Simulation summary

amorphous InGaZnO4 of low density (4.75 g/cm³), Ga atom (bonded to 4 O; 3.34 Å from the defect) at interstitial H (charge +1; as a hydroxyl; nearest metals Ga at 2.4 Å, Zn at 2.5 Å, Zn at 2.7 Å, Zn at 2.7 Å and Zn at 3.2 Å) by r2SCAN meta-GGA (remark: not checked against measurements; a learned potential made the glass; without the cell's charged background, about 0.2 eV higher per unit of positive charge; with the core hole its sign may differ) → Ga 1s binding energy shift without final-state effects, relative to the Ga average in the defect-free film 0.25 eV, initial-state gallium 1s core-electron binding energy minus that of the same atom without the defect 0.21 eV